{"compound": "NaCo2O4", "space_group": "I41/amd", "method": "r2SCAN+U", "mass density [g cm⁻³]": 4.81, "formation energy with respect to competing phases [meV/atom]": 114}
{"compound": "ScIrSbTe₅", "space_group": "P4/nmm", "method": "r2SCAN+rVV10", "atomic volume [Å3/atom]": 27.6}
{"compound": "Na₂FeRuO₆", "space_group": "P2₁/c", "method": "r2SCAN+U", "net spin moment [Bohr magnetons per atom]": 0.40}
{"compound": "LaAl3Te6", "space_group": "P21/c", "method": "r2SCAN+rVV10", "formation energy [eV atom⁻¹]": -0.86}